C14H28N2O12Zn (P-1, #2), p-type conduction / r²SCAN + SOC (remark: The holes are so heavy that they may hop rather than move in bands, which the calculation assumes) / highest power factor over relaxation time (600 K): 5.7 ×10¹⁰ W/(m K² s) / highest power factor over relaxation time (900 K): 4.7 ×10¹⁰ W/(m K² s)
Pt7Ca2SrB2 (R-3m, #166) / r²SCAN / field gradient Vzz (B): -0.16 ×10²¹ V/m² / quadrupole coupling size (B): 0.153 MHz / highest NQR line (B): 0.077 MHz
Gd2O3 (Ia-3, #206), at 300 K / r²SCAN / lattice thermal conductivity: 11 W/(m K) / lattice thermal diffusivity: 4.9 mm²/s [measured: thermal conductivity = 0.1 W/(cm K), or 10 W/(m K)]
Ir2NaRb3O9 (P63/mmc, #194) / r²SCAN / quadrupole coupling size (Ir): 91.9 MHz / highest NQR line (Ir): 46.0 MHz
TiAg4Se4 (I-42m, #121) / HSE06 + SOC / undoped conductivity over relaxation time (900 K): 7e-05 ×10¹⁸ per Ω m s
AuIrTi2 (P4/mmm, #123) / r²SCAN / field gradient Vzz (Ir): 2.45 ×10²¹ V/m² / field gradient's asymmetry (Ir): 0.00
Fe2Ni3Ir2 (C2/m), 193Ir Mössbauer spectrum / r²SCAN / quadrupole splitting (Ir): -0.65 mm/s / field gradient Vzz (Ir): -4.19 ×10²¹ V/m² / field gradient's asymmetry (Ir): 0.06
P63/mmc Sc2O2S(0001) on Fm-3m PbSe(100) / r²SCAN+rVV10 with HSE06 band edges (remark: this method missed its lab check) / conduction offset (film less substrate): 1.75 eV